| Formula | Symmetry | Case | Functional | Average volume per atom [Å³ per atom] |
|---|---|---|---|---|
| InAl₃As₄ (indium aluminum arsenide) | P3m1 | - | HISS | 24 |
| CaBO₃ | P1 | - | MACE-MPA-0 (machine-learned potential) | 12 |
| SrPdGe₃ (strontium palladium germanide) | I4mm | at a pressure of 5 GPa | SevenNet-0 (machine-learned potential) | 20 |
| GaSb (gallium antimonide) | R3̄m | -2% uniaxial strain parallel to [0001] | r2SCAN | 29 |
| Zn2TeSe | P-4m2 | - | r2SCAN | 26 |
| ScTiP₂ (scandium titanium phosphide) | R3̄m | at a pressure of 20 GPa | r2SCAN+D3(BJ) | 15 |
| Sc₃InN₄ (scandium indium nitride) | Pmmm | -2.4% biaxial strain parallel to (010) | PET-OMat-S+D3(BJ) (machine-learned potential) | 11 |
| Cd₃ZnSeTe₃ | R3m | - | r2SCAN+D3(BJ) | 31 |
| Ga₃AlP₂Sb₂ | P3m1 | - | MACE-MPA-0 (machine-learned potential) | 25 |
| Cs₂TeO₃ | P321 | - | r2SCAN | 27 |
| Hf-Co-Al compound Hf₂Co₃Al | R3̄m | - | r2SCAN | 14 |
| IrAgCu2 | Pmm2 | - | LDA | 13 |
| weberite-type La₃TaO₇ | Cmcm | -0.5% uniaxial strain parallel to [100] | N12 | 15 |
| Mg4O3S | I-42m | at 12 GPa | PET-OMAD-S (machine-learned potential) | 12 |
| HfNbTi₂C₄ (hafnium niobium titanium carbide) | Cmmm | - | PET-MAD-S 1.6 (machine-learned potential) | 11 |
| InGaAl₄N₃P₃ | Cm | +3% uniaxial strain parallel to [100] | SevenNet-l3i5 (machine-learned potential) | 16 |
| La₂Sc₂Si₂N | I4/mmm | - | HSE06 | 22 |
| Zr-Nb-Zn compound ZrNbZn₆ | P4/mmm | - | GAM | 16 |
| Ag₃C₃N₃Te₂S | Cm | - | PET-MAD-S 1.6 (machine-learned potential) | 27 |
| Li-Ti-Pt-Tl compound LiTiPtTl | F4̄3m | - | LDA | 16 |
| KCaSb (potassium calcium antimonide) | P4/nmm | - | HSE06 | 39 |
| MgGeZn₃O₅ | Imm2 | - | LDA | 12 |
| TiIrCu2 | P4/nmm | - | HSE06 | 14 |
| NaIrSe₂ (sodium iridium selenide) | R3̄m | - | r2SCAN+rVV10 | 20 |